crystal; symmetry; case; theory; volume [Å³/atom]
hexagonal AgGeY; P6̄2m; -1% uniaxial strain along [11-20]; DFT (PBE); 21.0
rhombohedral BiGa₂P; R3m; -2% uniaxial strain along [0001]; DFT (PBE); 26.6
monoclinic AlGa₃O₆; Cm; -; MACE-MPA-0+D3(BJ) (machine-learned potential); 10.3
tetragonal CoP₂Tm; P4/nmm; -; DFT (PBE); 15.7